{"formula": "amorphous In2O3", "case": "O atom (bonded to 3 In at 2.03 to 2.09 Å), defect-free, quenched sample 3", "xc": "LAK on r2SCAN geometries", "remark": "such values missed their lab check; a learned potential made the glass", "¹⁷O C_Q [MHz]": 5.38}
{"formula": "SiO2(101) (α-cristobalite, 4.9 NH2/nm²)", "case": "band of the antisymmetric N-H stretch of weakly hydrogen-bonded NH2 bonded to Si (one mode per cell) at the reacting site before the step N-H* + SiMe3(NMe2) → N-SiMe3* + HNMe2, cell area 1.6 nm²", "xc": "r2SCAN+rVV10", "remark": "such values missed their lab check in r2SCAN+rVV10; one of several forms of this termination; rough for a hydrogen-bonded group", "anharmonic frequency (Morse estimate) [cm^-1]": 3452}
{"formula": "diamond cubic Si", "sg": "Fd-3m", "case": "interstitial C, charge -1, spin 1/2, about Cs symmetry, nucleus: Si with 1 C at 1.76 Å and 2 Si at 2.28 Å, with the most spin", "xc": "DD-PBE0 on HSE06 geometries", "remark": "the isotropic part lacks core polarization", "²⁹Si isotropic hyperfine coupling constant [MHz]": -101, "axial spin-dipolar term b of the ²⁹Si A-tensor (A∥ = a_iso + 2b) [MHz]": -37.6}
{"formula": "a-InZnO (In:Zn = 1:3)", "case": "O atom (bonded to 2 In and 2 Zn at 2.01 to 2.14 Å), defect-free quenched configuration #2", "xc": "LAK on r2SCAN geometries", "remark": "such values missed their lab check; a learned potential made the glass", "¹⁷O C_Q [MHz]": -2.17}
{"formula": "antipolar o-HfO2 (010) film (Pbca, freestanding, 6 cation layers thick)", "case": "indices based on a 10.0 × 5.2 × 5.0 Å unit cell, +1.5% in-plane biaxial strain, no adsorbates", "xc": "r2SCAN+rVV10", "remark": "this method missed its lab check", "expansion (+) or contraction (−) of the 1–2 cation layer spacing relative to bulk (numbering starts at the outermost layer, both faces averaged) [%]": -1.1, "expansion (+) or contraction (−) of the 2–3 cation layer spacing relative to bulk (numbering starts at the outermost layer, both faces averaged) [%]": 2.9, "expansion (+) or contraction (−) of the 3–4 cation layer spacing relative to bulk (numbering starts at the outermost layer, both faces averaged) [%]": -0.4}
{"formula": "low-density a-InGaZnO4 model with ρ = 4.75 g·cm⁻³", "case": "O atom (bonded to 3 In and 1 Ga; to 2 In and 1 Ga without the defect; 2.78 Å from the defect) at interstitial H (charge -1; as H on metal; nearest metals Ga at 1.6 Å, In at 2.6 Å, Zn at 2.7 Å, In at 3.4 Å and Ga at 3.6 Å)", "xc": "LAK on r2SCAN geometries", "remark": "such values missed their lab check; a learned potential made the glass; usually not the lowest form at this charge", "¹⁷O C_Q [MHz]": -2.02}
{"formula": "gaseous PbO2", "case": "name: lead dioxide", "xc": "ωB97X-D3(BJ)", "Pb(center)–O(ligand) distance [Å]": 1.861, "angle subtended at Pb by two O atoms [degrees]": 180}
{"formula": "free-standing single layer of 1T-PtSe2 with one adsorbed selenium atom", "xc": "r2SCAN+rVV10", "remark": "depends on the cell's size; not checked against measurements", "binding energy of the free neutral atom to the sheet (positive if bound) [eV]": 1.97}
{"formula": "single Cu adatom on TiN(111), with a full layer of O in the places of the next N, and H on one O in three", "xc": "r2SCAN+rVV10", "remark": "the adatom is only metastable, as it can react with the surface; an idealized termination", "shortest interatomic distance to O at the equilibrium adsorption site (lowest in energy) [Å]": 1.91, "z_ad − z_top(clean) at the lowest-energy site [Å]": 0.19, "Bader charge in the ground-state adsorption site [e]": 0.61, "size of the adatom's Hirshfeld spin moment at its lowest-energy binding site [μB]": 0.00}
{"formula": "a Si dangling bond (backed by two N and one O) near the interface of Si2N2O on Si(001)", "case": "3.5 Å into the amorphous Si2N2O from interface 1, total charge 0, reaction: Si• + HF → Si-F + H", "xc": "HISS", "remark": "one path at one site in one model; the released atom ends up bonded, not free; an end point may not be fully relaxed; not checked against measurements", "energy barrier from the initial state to the transition state [eV]": 1.07, "reverse reaction barrier [eV]": 1.58, "ΔE_rxn [eV]": -0.51}
{"formula": "CH3C(O)CHC(CH2)O(a) → CH2C(O)CHC(CH2)O(a) + H(a) on the Pt(111) facet", "xc": "r2SCAN+rVV10//rev-vdW-DF2", "remark": "not checked against measurements", "energy change of the surface reaction, each species adsorbed on its own [eV]": -0.27}
{"formula": "Ru", "case": "Co–vacancy pair, in the lowest-energy configuration along its migration path", "xc": "RPBE", "remark": "a rival form or path lies close; the same calculation in PBEsol missed its lab check", "lowest principal value of the force dipole tensor (positive when it dilates the crystal) [eV]": -13.9, "P_2, elastic dipole tensor eigenvalue with P_1 ≤ P_2 ≤ P_3 (positive for expansion) [eV]": -12.4, "largest principal value of the elastic dipole tensor (positive for lattice expansion) [eV]": -10.0}
{"formula": "CH2-bridged OSG (SiCOH) with CH2 at 25% of the bridging sites (modeled as Si32C16O48H32)", "case": "one NH3 molecule, at the minimum-energy site of one simulation cell, centre 2.53 Å from the closest atom of the guest-free glass, closest contact H···O = 2.44 Å", "xc": "rev-vdW-DF2 on r2SCAN+rVV10 geometries", "remark": "not checked against measurements; the glass is a bond-switching model", "solution energy E_sol (gas-phase reference, negative = bound) [eV]": -0.50}
{"formula": "ordered Hf0.5Zr0.5O2", "sg": "Pc, monoclinic", "case": "N atom occupying an O lattice site adjacent to an O vacancy defect, polar orthorhombic phase, Hf and Zr in alternate (001) planes, charge 0, spin 1/2, on the O site with 1 Hf and 2 Zr at a mean 2.11 Å and the O site with 2 Hf and 2 Zr at a mean 2.19 Å, about C1 symmetry, nucleus: Hf with 6 O at 2.06 to 2.27 Å and 1 N at 2.15 Å, 6.1 Å from the atom with the most spin", "xc": "DD-PBE0 on HSE06 geometries", "remark": "the isotropic part lacks core polarization", "¹⁷⁷Hf Fermi contact hyperfine interaction [MHz]": 25.7, "axial part (A∥ − A_iso)/2 of the ¹⁷⁷Hf hyperfine tensor [MHz]": 0.91}
{"formula": "atomic Cl adsorbed on Ir(111) precovered with 7.8 CO per nm²", "case": "1.03 nm² cell", "xc": "rev-vdW-DF2", "remark": "the layer rearranges into a higher form than its reference, and a lower one may exist", "Bader charge on the adsorbate (net) [e]": -0.34, "work-function difference between the surface with and without the adsorbate [eV]": -0.02, "highest harmonic wavenumber of the adsorbate [cm^-1]": 232}
{"formula": "breakdown of Rh(CO)4* into Rh(CO)3* and CO* on an Rh(111) surface carrying a preadsorbed O layer of 4.0 atoms per nm²", "case": "surface cell area 1.01 nm²", "xc": "harmonic transition-state theory on rev-vdW-DF2", "remark": "this method missed its lab check on clean surfaces' barriers; the layer rearranges into a higher form than its reference, and a lower one may exist; the search may have missed a lower arrangement of the layer", "log10 of the backward rate constant in site⁻¹ s⁻¹ at 300 °C and unit coverages": 7.5}
{"formula": "a-TiO2 with a surface OH coverage of 4.1 per nm²", "case": "reaction O-H* + TiCl4 → O-TiCl3* + HCl at a full inhibitor layer of acetic acid (bound by AcOH + OH* → C2H3O2* + H2O; 4.1 per nm²), less one molecule per cell,, 1.46 nm² supercell", "xc": "r2SCAN+rVV10", "remark": "one patch of a glass that a learned potential made", "net Bader charge of the reacting O atom at the TS [e]": -1.19, "net Bader charge of the reacting H atom at the TS [e]": 0.56, "net Bader charge of the reacting Ti atom at the TS [e]": 2.10, "net Bader charge of the reacting Cl atom at the TS [e]": -0.65}
{"formula": "h-BN", "sg": "P63/mmc", "case": "Br on N's site, in the growth that favours it most, with chemical potentials relative to the elements of -1.08 eV for Br and -2.81 eV for N", "xc": "r2SCAN+rVV10 with HSE06 band edges", "remark": "not converged with the cell's size; an unsure finite-size correction; not checked against measurements", "charge-state +2 formation energy (E_F at the VB maximum) [eV]": 2.85}
{"formula": "free-standing β-Ga2O3 (001) slab (C2/m phase) with 6 cation layers", "case": "indexed on a 12.2 × 3.0 × 5.8 Å cell, 2×1 cell, with 1 × (3 O replaced by 2 N) on each face per 37 Å² cell", "xc": "one-shot HSE06 on r2SCAN+rVV10 orbitals and geometries", "remark": "this method missed its lab check; the k-mesh can miss a band edge", "ionization energy (IE) from the bulk VBM to the mean vacuum level of the two faces [eV]": 9.17}
{"formula": "Si3N4(0001) (β phase, NH2: 6.0 nm⁻², NH: 6.0 nm⁻²)", "case": "C atom (in CO; bonded to O, and to N and Si of the surface) of reacted CO (turned into CH2NO (with NH2 from the slab, on Si)), 0.67 nm⁻² coverage", "xc": "r2SCAN ΔSCF on r2SCAN+rVV10 geometries", "remark": "its lab check passed, but had no case like this; other products may be lower; less sure, as electrons probably drifted into a level that the hole pulls down", "C 1s XPS peak position on a binding-energy scale zeroed at the adsorbate-free surface's vacuum level and calibrated with one measured line [eV]": 290.84}
{"formula": "elementary step Mo(cyclo[CCHCHCHCH])(ads) → Mo(ads) + cyclo[CCHCHCHCH](ads) on the Mo(110) surface", "xc": "r2SCAN+rVV10//rev-vdW-DF2", "remark": "this method puts whole depositions too far uphill", "energy change of the surface reaction, each species adsorbed on its own [eV]": -0.11}
{"formula": "ZnO", "sg": "P63mc, hexagonal", "case": "shear displacement of 1/3[1-100] across the (0001) slip plane, glide set, hole-doped to 2×10²⁰ h⁺/cm³", "xc": "r2SCAN", "magnitude of the slip vector [Å]": 1.868}
{"formula": "single gas-phase pair of neutral Na and K atoms", "case": "most stable electronic state found, E = 0 for the dissociated atoms", "xc": "scalar-relativistic MP2", "remark": "not checked against measurements", "interaction energy ΔE_int at 0.9 Å [eV]": 85.52, "interaction energy ΔE_int at 1 Å [eV]": 61.09, "interaction energy ΔE_int at 1.1 Å [eV]": 43.67, "interaction energy ΔE_int at 1.2 Å [eV]": 30.67, "interaction energy ΔE_int at 1.3 Å [eV]": 21.22, "interaction energy ΔE_int at 1.4 Å [eV]": 14.60}
{"formula": "face-centered cubic Tl", "case": "r²SCAN geometry", "xc": "LAK + Boltzmann transport with a constant mean free path", "remark": "the same calculation in r2SCAN missed its lab check; the lattice has imaginary phonons at 295 K in one or more functionals", "ordinary R_H at 295 K (low-field limit, negative if electron-like) [×10⁻¹⁰ m³/C]": 0.804}